Crystal; Case; Functional; Remark; Result
N vacancy with added F near the interface of h-BN on monolayer WSe2; 1.9 Å into the h-BN from interface 1; HSE06+D3(BJ); "one site in one model; includes a wider rearrangement of the stack; its depth differs with its charge; not checked against measurements"; "E_bind of F (isolated-atom reference, positive = stable against loss of the atom), same charge 0 with and without the atom 6.03 eV; atomic F binding energy (positive if bound), EF at mid-gap of single-layer WSe2 5.23 eV; E_bind (free F atom reference, >0 = bound), EF = E_CBM of single-layer WSe2 6.03 eV"
O-deficient site (V_O) with added F close to the a-Al2O3/a-SiO2 interface; 5.2 Å into the a-Al2O3 from interface 1; HISS; "one site in one model; includes a wider rearrangement of the stack; not checked against measurements"; E_bind of F (isolated-atom reference, positive = stable against loss of the atom), same charge +1 with and without the atom 8.05 eV
C on Si's site with added F near the interface of nitrided SiO2 on the polar faces of 4H-SiC; 3.2 Å into the 4H-SiC from interface 1, the Si face, (0001), of 4H-SiC against nitrided SiO2; HISS; "one site in one model; the passivant doesn't stay bonded at the defect; not checked against measurements"; "E_bind of F (isolated-atom reference, positive = stable against loss of the atom), same charge +1 with and without the atom 2.05 eV; binding energy relative to an isolated F atom (positive if bound) with the Fermi level at the 4H-SiC valence band maximum 2.05 eV"
As vacancy with added F near the interface of Al2O3 on In0.5Ga0.5As(001) terminated by arsenic; 1.1 Å deep in In0.5Ga0.5As, interface 1, top As-terminated In0.5Ga0.5As(001)/Al2O3 interface; HSE06 hybrid DFT; "one site in one model; not checked against measurements"; "E_bind of F (isolated-atom reference, positive = stable against loss of the atom), same charge +2 with and without the atom 5.95 eV; E_bind of F (isolated-atom reference, positive = stable against loss of the atom), same charge +1 with and without the atom 5.02 eV; E_bind of F (isolated-atom reference, positive = stable against loss of the atom), same charge 0 with and without the atom 5.67 eV; binding energy relative to an isolated F atom (positive if bound) with the Fermi level at the valence band maximum of In0.5Ga0.5As 5.41 eV; binding energy relative to an isolated F atom with the Fermi level at midgap of In0.5Ga0.5As (positive = bound) 5.49 eV; Eb vs. free F atom (EF = Ec of In0.5Ga0.5As, > 0 if bound) 5.25 eV"
tin substituting for indium together with added fluorine near the amorphous HfO2/amorphous In2O3 interface; 0.3 Å into the a-In2O3 from interface 1; HSE06 hybrid DFT; "one site in one model; includes a wider rearrangement of the stack; not checked against measurements"; "energy gain on capture of a free F atom (positive if bound), Fermi level at the a-In2O3 valence band maximum 3.55 eV; E_bind of F (isolated-atom reference, positive = stable against loss of the atom), EF at mid-gap of amorphous In2O3 2.53 eV"
Ge dangling bond (backed by three Ge) with added F near the interface of GeO2 on Ge(001) (model 2); at a depth of 0.0 Å in the Ge from interface 2; HSE06 hybrid DFT; "one site in one model; the site was built around H, so may be tight; a lower structure may be missing; not checked against measurements"; "E_bind of F (isolated-atom reference, positive = stable against loss of the atom), same charge 0 with and without the atom 4.27 eV; binding energy relative to an isolated F atom with the Fermi level at the Ge valence band maximum (positive = bound) 4.27 eV; BE relative to gas-phase atomic F (EF = (EC + EV)/2 of Ge, positive = favorable binding) 3.95 eV; binding energy referenced to a single F atom in vacuum (n-type limit with EF at the Ge CBM, positive for exothermic binding) 3.62 eV"
O-deficient site (V_O) with added F close to the a-Hf0.5Zr0.5O2/a-SiO2 interface; 0.3 Å into the a-Hf0.5Zr0.5O2 from interface 1; HISS; "one site in one model; a lower structure may be missing; not checked against measurements"; "energy gain on capture of a free F atom (positive if bound), Fermi level at the a-Hf0.5Zr0.5O2 valence band maximum 2.49 eV; E_bind of F (isolated-atom reference, positive = stable against loss of the atom), EF at mid-gap of amorphous Hf0.5Zr0.5O2 5.55 eV"
SiO2 on Si(001) (model 2); Si dangling bond (backed by three Si, a centre of the Pb family) with added F near the interface, 1.3 Å into the Si from interface 2; r2SCAN meta-GGA; "one site in one model; the site was built around H, so may be tight; a lower structure may be missing; not checked against measurements"; "E_bind of F (isolated-atom reference, positive = stable against loss of the atom), same charge 0 with and without the atom 5.55 eV; binding energy relative to an isolated F atom with the Fermi level at the Si valence band maximum (positive = bound) 5.55 eV; BE relative to gas-phase atomic F (EF = (EC + EV)/2 of Si, positive = favorable binding) 5.55 eV; binding energy referenced to a single F atom in vacuum (n-type limit with EF at the Si CBM, positive for exothermic binding) 5.28 eV"